Computed values

| compound | space group | case | functional | remark | result |
|---|---|---|---|---|---|
| tetragonal BaLaFeO₄(100) | I4mm, no. 107 | 9.4-Å-thick slab | HSE06 | - | magnetic moment 0.71 μB/atom |
| tetragonal TiTa₂Ge₂ | P4/mbm, no. 127 | - | PBEsol | - | theoretical bandgap energy 0.00 eV |
| tetragonal Sc₄AgZn(101) | P4/mmm, no. 123 | 9.4-Å-thick slab | PET-MAD-S 1.6 (machine-learned potential) | - | surface energy γ 1.58 J m-2 |
| tetragonal NbNiAl₂(100) | I4̄m2, no. 119 | 3.8-Å-thick slab | HSE06 | - | N(E) within ~0.2 eV of E_F 0.262 states/eV per atom |
| wurtzite indium monoarsenide | P6₃mc, no. 186 | lead substituting for indium, 1 in every 24 substituted | r2SCAN | - | unit-cell parameter a 4.330 Å; c lattice constant 7.095 Å; relative change in mean atomic volume 1.120 % |
| Ca2Rh | Fm-3m | (111) surface, 3.9 Å film | r2SCAN | - | surface energy γ 0.59 J m-2 |
| tetragonal ZrAg₅(110) | P4/mmm, no. 123 | 8.3-Å-thick slab | PBEsol | - | N(E) within ~0.2 eV of E_F 0.611 states/eV per atom |
| SbAsO₃ | - | two-dimensional crystal | MGGAC | - | ionization energy 6.66 eV |
| rhombohedral FeCuO₃(0001) | R3̄, no. 148 | 9.1-Å-thick slab | PBEsol | not the ground state | maximum local spin moment 1.865 μ_B |
| rhombohedral Ag₃Cu₂Al₂ | R3m, no. 160 | - | PET-MAD-S 1.6 (machine-learned potential) | - | formation energy 0.04 eV per atom |
| orthorhombic In₂Te(010) | Cmcm, no. 63 | 12.9-Å-thick slab | MS0 | doubtful: it includes the strain energy of another functional's geometry | surface energy γ 0.32 J m-2 |
| monoclinic CsTiTe₂ | C2/c, no. 15 | - | BEEF-vdW | - | magnetic moment 0.25 μB/atom |
| rhombohedral Pb₂AlTaO₆ | R3̄, no. 148 | neutral vacancy on the oxygen sublattice, calculated in a cell of 40 atoms | DSH | doubtful | theoretical maximum bandgap in the neighbourhood of the Fermi energy 1.948 eV |
| pyrite-type tin(IV) oxide | Pa3̄, no. 205 | silicon substituting for oxygen, 1 in every 16 substituted | DD-RSH-CAM | - | theoretical occupied-unoccupied gap 1.750 eV |
| monoclinic Mg₂CdZn₃S₆ | Cm, no. 8 | neutral cadmium self-interstitial, calculated in a cell of 24 atoms | HSE06 | - | largest displacement of a host atom 0.209 Å |
| rhombohedral YNiCuZn | R3m, no. 160 | - | r2SCAN | - | formation energy -0.32 eV per atom |
| tetragonal Sc₃As₂Te | I4/mmm, no. 139 | neutral antisite tellurium on the arsenic sublattice, 30-atom simulation cell, with respect to the elemental phases | BEEF-vdW | doubtful: it includes the strain energy of another functional's geometry | E_form 0.35 eV |
| rhombohedral Pd₄Ga₃Sn | R3, no. 146 | - | r2SCAN | - | N(E) within ~0.4 eV of E_F 0.202 states/eV per atom |
| CsLiTeCl6 | P312 | (11-20) surface, 6.6 Å film | HSE06 | - | theoretical bandgap energy 2.69 eV |
| Co3Pd2 | P63/mmc | - | TM | - | N(E) within ~0.4 eV of E_F 0.890 states/eV per atom; spin polarisation in the vicinity of the Fermi level -64.11 %; maximum local spin moment 1.982 μ_B |
| trigonal AlGeTe₃ | P3̄1m, no. 162 | two-dimensional crystal, 1L | PBEsol+D3(BJ) | - | electron affinity 3.87 eV |
| orthorhombic Co₃PdNi₄ | Pmm2, no. 25 | manganese substituting for cobalt (next to 6 Co, 2 Ni and 4 Pd), 1 in every 12 substituted | PBEsol | - | substitution energy 0.05 eV |
| SrRuPF | P4/nmm | - | r2SCAN+SOC | - | N(E) within ~0.2 eV of E_F 0.250 states/eV per atom |
| cubic RuRhAl₂(110) | Fm3̄m, no. 225 | 8.4-Å-thick slab | HSE06 | doubtful: it includes the strain energy of another functional's geometry | surface energy γ 2.51 J m-2 |